{"compound": "BeCd₃Se₂Te₂", "space_group": "P3m1", "method": "SevenNet-0 (machine-learned potential)", "remark": "doubtful: the cell is unstable against strain in DFT", "C44 [GPa]": 9.79, "Poisson's ratio (Voigt–Reuss–Hill average)": 0.400, "longitudinal sound speed in the polycrystalline material [km/s]": 3.070, "polycrystalline transverse sound velocity [km/s]": 1.254, "θ_D from elastic constants [K]": 136.8}
{"compound": "PtCu", "space_group": "R-3m", "system": "on the lattice of PtAg", "method": "PBE", "mean Fermi velocity ⟨v_F⟩ [10⁵ m/s]": 7.310}
{"compound": "ThZr2O6", "space_group": "P-31m", "method": "PBEsol", "direction-averaged hole mass m_h (harmonic mean) [m₀]": 1.375, "G_H [GPa]": 69.01, "Hill Young's modulus E_H [GPa]": 182.2, "maximum phonon frequency at Γ (simulation cell) [cm⁻¹]": 686.7, "Poisson's ratio (Voigt–Reuss–Hill average)": 0.320, "longitudinal sound speed in the polycrystalline material [km/s]": 6.241}
{"compound": "Co₁₀NiCu", "space_group": "P3m1", "method": "MACE-MPA-0 (machine-learned potential)", "remark": "without LO-TO splitting", "ω_max(Γ) [cm⁻¹]": 260}
{"compound": "MnGe₃S₂Se₂", "space_group": "Imm2", "method": "LDA", "largest on-site spin moment [μB]": 4.706}
{"compound": "CuCo3", "space_group": "P4/mmm", "method": "SCAN", "density of electronic states g(E) within roughly 0.2 eV on either side of the Fermi level [states/eV per atom]": 0.643, "mean Fermi velocity ⟨v_F⟩ [10⁵ m/s]": 4.257, "spin polarization around the Fermi energy [%]": -61.37, "largest on-site spin moment [μB]": 1.819}
{"compound": "NiAs-type CrSe", "space_group": "P6₃/mmc", "system": "+5.4% shear strain between [1-100] and [0001]", "method": "CHGNet 0.3.0 (machine-learned potential)", "remark": "not the ground state", "elastic strain energy [meV atom⁻¹]": 4.341, "τ_shear [GPa]": 1.113}
{"compound": "InAg₃O₂", "space_group": "Cmce", "method": "LDA", "density of electronic states g(E) within roughly 0.4 eV on either side of the Fermi level [states/eV per atom]": 0.139}
{"compound": "InGa3N4", "space_group": "Pm", "method": "PBE", "lowest optical phonon frequency at Γ (imaginary shown as negative) [cm⁻¹]": 102.3}
{"compound": "IrSi2", "space_group": "Fm-3m", "system": "-1.2% uniaxial strain along [001]", "method": "AM05", "density of electronic states g(E) within roughly 0.2 eV on either side of the Fermi level [states/eV per atom]": 0.342, "mean Fermi velocity ⟨v_F⟩ [10⁵ m/s]": 8.145}
{"compound": "Hf₂ZrVTe₈", "space_group": "P3̄m1", "method": "PBE+D3(BJ)", "E_form [eV atom⁻¹]": -0.69}
{"compound": "HgSe", "space_group": "P3221", "measured": "HgSe (F-43m): band gap = 0.0 eV (zero-gap material)", "method": "PBE+D3(BJ)", "calculated minimum direct band gap [eV]": 0.620}